TiMo in Cmmm, (010) surface, 9.2 Å film / r2SCAN (remark: doubtful: it includes the strain energy of another functional's geometry) / surface energy per unit area: 2.3 J/m²
LuZrAu4 in C2/m, (100) surface, 4.4 Å film / PET-MAD-S 1.6 (machine-learned potential) / surface energy per unit area: 1.4 J/m²
orthorhombic InGaAlSb3 in Imm2, (100)-oriented surface, 11.1 Å thin film / PBEsol+D3 (remark: doubtful: it includes the strain energy of another functional's geometry) / surface energy per unit area: 0.7 J/m²
wurtzite GaSb, (10-10)-oriented surface, 15.2 Å thin film / PET-OMAD-S (machine-learned potential) / surface energy per unit area: 0.5 J/m²
hafnon (HfSiO4), (110)-oriented surface, 4.6 Å thin film / PBE (remark: doubtful: it includes the strain energy of another functional's geometry) / surface energy per unit area: 1.2 J/m²
monoclinic InGaAlP3 in Cm, (010)-oriented surface, 8.0 Å thin film / PBE / surface energy per unit area: 0.7 J/m²
B2 CoAl in Pm-3m, (110)-oriented surface, 8.0 Å thin film / MACE-MPA-0 (machine-learned potential) / surface energy per unit area: 2.1 J/m²
cubic Cu in Fm-3m, (111)-oriented surface, 16.4 Å thin film / BLYP (remark: doubtful: it includes the strain energy of another functional's geometry) / surface energy per unit area: 0.7 J/m² [experiment: Cu (Fm-3m): mean surface energy = 1.65 J/m² (solid-vapour)]
MnCoCuAl in P4mm, (110) surface, 4.2 Å film / PBE (remark: not the ground state) / surface energy per unit area: 1.6 J/m²
matlockite (PbFCl), (100)-oriented surface, 10.2 Å thin film / PET-MAD-S 1.6 (machine-learned potential) / surface energy per unit area: 0.4 J/m²
rhombohedral CdHgS2 in R3m, (11-20)-oriented surface, 6.2 Å thin film / PBEsol / surface energy per unit area: 0.4 J/m²
monoclinic Ga2O3, (100)-oriented surface, 12.1 Å thin film / PW91 (remark: doubtful: it includes the strain energy of another functional's geometry) / surface energy per unit area: 0.6 J/m²
Heusler MnCo2Sb in Fm-3m, (110) surface, 8.4 Å film / LDA (remark: doubtful: it includes the strain energy of another functional's geometry) / surface energy per unit area: 1.7 J/m²
Li3In in Fm-3m, (110) surface, 9.4 Å film / PBE / surface energy per unit area: 0.6 J/m²
cubic MoTe2 in Pa-3, (001)-oriented surface, 13.5 Å thin film / r2SCAN (remark: doubtful: it includes the strain energy of another functional's geometry) / surface energy per unit area: 0.4 J/m²
alpha-NaFeO2-type KBiS2, (11-20)-oriented surface, 10.4 Å thin film / r2SCAN+SOC (remark: doubtful: it includes the strain energy of another functional's geometry) / surface energy per unit area: 0.4 J/m²
trigonal CoNi2Si6 in P-3m1, (10-10)-oriented surface, 13.0 Å thin film / PBEsol / surface energy per unit area: 1.8 J/m²
rock-salt ZrN, (110)-oriented surface, 8.1 Å thin film / PBEsol (remark: doubtful: it includes the strain energy of another functional's geometry) / surface energy per unit area: 3.0 J/m²
LaPtGe in I41md, (110) surface, 6.0 Å film / PET-OMat-S (machine-learned potential) / surface energy per unit area: 0.9 J/m²
monoclinic NbCr3C4 in C2/m, (100)-oriented surface, 9.6 Å thin film / PBE / surface energy per unit area: 2.4 J/m²
MnP-type NiSi, (100)-oriented surface, 7.7 Å thin film / PBEsol / surface energy per unit area: 2.4 J/m²
low cristobalite (SiO2), (100)-oriented surface, 7.6 Å thin film / MS2 (remark: doubtful: it includes the strain energy of another functional's geometry) / surface energy per unit area: 0.6 J/m² [experiment: SiO2 (amorphous): mean surface energy = 0.259 J/m² (296 K, surface enthalpy, dried precipitated silica gel, heat of solution calorimetry)]
rhombohedral TaSiC2 in R3m, (11-20)-oriented surface, 4.8 Å thin film / PBE / surface energy per unit area: 1.9 J/m²
rhombohedral IrCoSi4 in R-3m, (11-20)-oriented surface, 5.8 Å thin film / PBE / surface energy per unit area: 1.4 J/m²
L11 NiCu in R-3m, (10-10) surface, 4.3 Å film / PET-OMat-S (machine-learned potential) / surface energy per unit area: 2.1 J/m²
A-type Sc2O3, (0001)-oriented surface, 16.6 Å thin film / PET-OMat-S+D3(BJ) (machine-learned potential) / surface energy per unit area: 0.8 J/m²
Li5Bi in R32, (10-10) surface, 6.1 Å film / PBE / surface energy per unit area: 0.4 J/m²
cubic PbGe in F-43m, (110)-oriented surface, 18.2 Å thin film / PET-OMAD-S (machine-learned potential) / surface energy per unit area: 0.6 J/m²
monoclinic GeSi2N4 in P21/m, (010)-oriented surface, 7.5 Å thin film / LAK (remark: doubtful: it includes the strain energy of another functional's geometry) / surface energy per unit area: 2.7 J/m²
TiCoCuAl in Pmm2, (110) surface, 8.7 Å film / SevenNet-l3i5 (machine-learned potential) / surface energy per unit area: 1.4 J/m²
rhombohedral Hg2SeTe in R3m, (11-20)-oriented surface, 9.0 Å thin film / PET-MAD-S 1.6 (machine-learned potential) / surface energy per unit area: 0.2 J/m²
monoclinic PtPdSe2S2 in P21/c, (001)-oriented surface, 5.6 Å thin film / PBE (remark: doubtful: it includes the strain energy of another functional's geometry) / surface energy per unit area: 0.1 J/m²